Simulation summary

Calculations on NaHg2GaS4 (I-42m, #121) ((001) in-plane biaxial strain of +2.25%) with DD-r²SCANH yield a theoretical E_gap of 1.71 eV.